DFT results

[r2SCAN] triclinic Mg6La3Sb7O28 (P-1), (01-1) facet (remark: perhaps lowered by a distortion): specific surface energy = 1.4 J/m2
[r2SCAN+rVV10] In2CrTe6 (P21/c): average volume per atom = 31 Å³/atom